formula, symmetry, functional, average volume per atom [Å³ per atom]
Ba1 Cl2 Ga2 Ge2 Mg3 O10, No. 2, HSE06, 14.0
As1 Ge1, No. 12, r2SCANh, 26.1
Zn2Ga2S5, P1, r²SCAN, 20.8
Br6 Mg2 Ru1, No. 162, r²SCAN, 26.9
Ca2 S3 Se1 Sn2, No. 139, r2SCAN+rVV10, 24.3
Ag2Hg2SiSeS4, P21, r²SCAN, 23.6
I3 In1 Na1, No. 148, r2SCAN+rVV10, 39.0
SrLaInSeS3, Pnma, r2SCAN+rVV10, 24.9
Ca2PaRu2, I4/mmm, r²SCAN, 24.1
C2 N4 Si1, No. 118, r²SCAN, 17.5
Zr2Ta2C3N, R-3m, r²SCAN, 11.8
W2MoZn3Al6, P21/m, r2SCAN+rVV10, 14.5